Calculated properties

We ran HSE06@PBE on AlGa2In3P6 in P3m1, #156 (+1.2% biaxial strain in the (0001) plane) and found that its calculated min. direct gap is 1.460 eV.